crystal & method & result \\
\hline
+2%-strained Tc/Ag/Pd(111) surface (one Tc layer) with adsorbed oxygen & the mean of r2SCAN and BEEF-vdW & adsorption energy of oxygen at a coverage of 1/4 ML -4.26 eV; energy cost of switching the first and second atomic layers with O on the surface 0.90 eV/atom \\
phosphorus incorporated in the film on the Si site surrounded by 4 Ti and 5 Si atoms (site 8) in wide sample 4 of silicon contacted with amorphous Ti0.50Si0.50 & a tunnelling model on HSE06 + spin-orbit coupling & log₁₀ of contact resistivity ρc in Ω-cm² -9.20 \\
O/Pt(111) at +5% strain & the mean of r2SCAN and BEEF-vdW & adsorption energy of oxygen at a coverage of 1/4 ML -1.48 eV; ΔE_ads(O, 1/4 → 1/2 ML) -1.10 eV; differential adsorption energy of oxygen on going from 1/2 to 1 monolayer -0.14 eV; Δφ(θ = 1/4 ML) 0.15 eV; energy cost of switching the first and second atomic layers with O on the surface 0.00 eV/atom \\
O/Rh(1 ML)/Os(0001) (ε = +3%) & the mean of r2SCAN and BEEF-vdW & adsorption energy of oxygen at a coverage of 1/4 ML -1.88 eV; ΔE_ads(O, 1/4 → 1/2 ML) -1.43 eV; differential adsorption energy of oxygen on going from 1/2 to 1 monolayer -1.00 eV; Δφ(θ = 1/4 ML) 0.43 eV; ν⊥(O) at 1/4 ML 409 cm⁻¹; energy cost of switching the first and second atomic layers with O on the surface 0.15 eV/atom \\
monolayer Pt/Ir(111) surface with oxygen adsorbed from 1000 L of O2 at 450 K & BEEF-vdW (VASP) & adsorption energy of the last-adsorbed oxygen atoms -0.55 eV; average O adsorption energy -0.47 eV \\
C substituting for Si on the film side of the interface between Si and amorphous Ti0.33Si0.67 (sample 4, site 1, 4-fold coordinated by Si) & HSE06 + spin-orbit coupling & segregation energy E_seg from the bulk 0.55 eV; ΦBn shift -0.012 eV \\
reaction in which P(NH2) inserts into the bond between H3Si and SiH3 & MP2 (Psi4, basis: jun-cc-pV(Q+d)Z) & ET − ES of the attacking species -8.71 kJ/mol \\
Al dopant occupying the Ge position surrounded by 8 Ti and 1 Si within amorphous Ti0.50(Si,Ge)0.50 in contact with Si0.5Ge0.5 (site 13 of sample 3) & r2SCAN (VASP, unrelaxed, k points: 4) & segregation energy E_seg from the bulk 0.06 eV; ΦBn shift -0.001 eV \\